compound; space group; theory; average nearest-neighbor distance at the 4-coordinate Mg site [Å]
MgZn2SeTeS; Cm, monoclinic; DFT (PBEsol); 2.564
MgZn5S4Te2; Cm; DFT (r2SCAN); 2.466
Mg2SiGe2; Cm; DFT (PBEsol); 2.794
Mg3Al3Sb3SO2; Cm, monoclinic; DFT (r2SCAN); 2.505
ordered Mg0.25Zn0.75Se0.5Te0.5; Pm, monoclinic; hybrid DFT (HSE06); 2.642
ordered Mg0.75Zn0.25S0.75Te0.25; Pm, monoclinic; DFT (r2SCAN); 2.525
ordered Mg0.2Zn0.8Te0.4Se0.6; Cm, monoclinic; DFT (r2SCAN); 2.622
Mg4S3Te; Cm; DFT (r2SCAN); 2.543